First-principles data

diamond cubic silicon, O–S defect pair (O$_\text{i}$–S$_\text{Si}$), charge +2, Cs symmetry, local vibrational mode: the highest of 2, an asymmetric Si-O-Si stretch | PBEsol at r²SCAN's lattice | harmonic vibrational frequency (64-site supercell, single k-point) 1073 cm-1
alpha-quartz SiO2 [P3221], F on O's site next to F on O's site, charge 0, C1 symmetry, local vibrational mode: the only one, mainly a stretch of Si-F, in a phonon gap | HSE06 at r²SCAN's lattice (remark: its lab check passed, but had no case like this; the structure may be metastable in r2SCAN) | harmonic vibrational wavenumber 954 cm-1
monoclinic HfO2 [P21/c], Mg on Hf's site next to Si on Hf's site, charge -2, C1 symmetry, local vibrational mode: the highest of 2, mainly a stretch of O-Si | HSE06 at r²SCAN's lattice (remark: its lab check passed, but had no case like this) | harmonic vibrational wavenumber 923 cm-1
wurtzite ZnO [P63mc], Li on Zn's site next to interstitial H, charge 0, C3v symmetry, local vibrational mode: the 2nd highest of 5, a bend or wag of H across its bond to O, 2-fold degenerate | PBEsol at r²SCAN's lattice | harmonic vibrational wavenumber 678 cm-1